Simulation summary

formula  case  method  remark  pKa at 25 °C
formation of neutral [Au(C<sub>2</sub>H<sub>3</sub>N<sub>3</sub>)(OH)] and H⁺ from the [Au(C<sub>2</sub>H<sub>3</sub>N<sub>3</sub>)(H<sub>2</sub>O)]⁺ cation in water  ligand, in any protonation state: 1,2,4-triazole  PBE0-D3(BJ)/SMD//B3LYP-D4 with 12 explicit outer waters  the same calculation in ωB97M-V/SMD missed its lab check; the method's mean absolute error on like measurements is 2.2 log units  3.7
deprotonation of aqueous [Co(C<sub>2</sub>H<sub>8</sub>N<sub>2</sub>)(H<sub>2</sub>O)<sub>4</sub>]³⁺ to give [Co(C<sub>2</sub>H<sub>8</sub>N<sub>2</sub>)(OH)(H<sub>2</sub>O)<sub>3</sub>]²⁺ and H⁺  ligand, in any protonation state: ethylenediamine  DLPNO-CCSD(T)/CBS//B3LYP-D4 plus ωB97M-V/SMD solvation with no outer waters and a literature proton hydration energy  the same calculation in ωB97M-V/SMD missed its lab check; the method's mean absolute error on like measurements is 4.4 log units  -3.8
the aqueous equilibrium [Ga(C10H13N2O8)(H2O)] ⇌ [Ga(C10H12N2O8)]⁻ + H2O + H⁺  ligand, in any protonation state: ethylenediaminetetraacetate  LC-ωPBE-D3(BJ)/SMD//B3LYP-D4 with no outer waters and a literature proton hydration energy  the same calculation in ωB97M-V/SMD missed its lab check; the method's mean absolute error on like measurements is 4.1 log units  -3.2
aqueous deprotonation step [Sr(C<sub>6</sub>H<sub>5</sub>O<sub>7</sub>)(H<sub>2</sub>O)<sub>5</sub>]⁻ → [Sr(C<sub>6</sub>H<sub>5</sub>O<sub>7</sub>)(OH)(H<sub>2</sub>O)<sub>4</sub>]²⁻ + H⁺  ligand, in any protonation state: citrate  r²SCAN-D4/SMD//B3LYP-D4 with no outer waters and a literature proton hydration energy  the same calculation in ωB97M-V/SMD missed its lab check; the method's mean absolute error on like measurements is 4.0 log units  17.5
ionization of [Co(H<sub>3</sub>SiO<sub>4</sub>)(H<sub>2</sub>O)<sub>5</sub>]²⁺ in water to H⁺ and the conjugate base [Co(H<sub>3</sub>SiO<sub>4</sub>)(OH)(H<sub>2</sub>O)<sub>4</sub>]⁺  ligand, in any protonation state: silicate  r²SCAN-D4/SMD//B3LYP-D4 with no outer waters and a literature proton hydration energy  the same calculation in ωB97M-V/SMD missed its lab check; the method's mean absolute error on like measurements is 4.0 log units  -2.0
aqueous deprotonation step [Mn(C<sub>2</sub>H<sub>5</sub>O<sub>7</sub>P<sub>2</sub>)(H<sub>2</sub>O)<sub>4</sub>]⁻ → [Mn(C<sub>2</sub>H<sub>4</sub>O<sub>7</sub>P<sub>2</sub>)(H<sub>2</sub>O)<sub>4</sub>]²⁻ + H⁺  ligand, in any protonation state: 1-hydroxyethane-1,1-diphosphonate  PBE0-D3(BJ)/SMD//B3LYP-D4 with 12 explicit outer waters  the same calculation in ωB97M-V/SMD missed its lab check; the method's mean absolute error on like measurements is 2.2 log units  3.7
reaction [Au(C<sub>2</sub>HO<sub>4</sub>)(H<sub>2</sub>O)<sub>3</sub>]²⁺ ⇌ [Au(C<sub>2</sub>O<sub>4</sub>)(H<sub>2</sub>O)<sub>2</sub>]⁺ + H<sub>2</sub>O + H⁺ in aqueous solution  ligand, in any protonation state: oxalate  r²SCAN-D4/SMD//B3LYP-D4 with 12 explicit outer waters  the same calculation in ωB97M-V/SMD missed its lab check; the method's mean absolute error on like measurements is 2.6 log units; a species may have a lower form  -7.6
H<sub>2</sub>O uptake by the [Ga(C<sub>10</sub>H<sub>12</sub>N<sub>2</sub>O<sub>8</sub>)]⁻ anion in aqueous solution yielding the [Ga(C<sub>10</sub>H<sub>12</sub>N<sub>2</sub>O<sub>8</sub>)(OH)]²⁻ dianion and H⁺  ligand, in any protonation state: ethylenediaminetetraacetate  r²SCAN-D4/SMD//B3LYP-D4 with no outer waters and a literature proton hydration energy  the same calculation in ωB97M-V/SMD missed its lab check; the method's mean absolute error on like measurements is 4.0 log units  12.2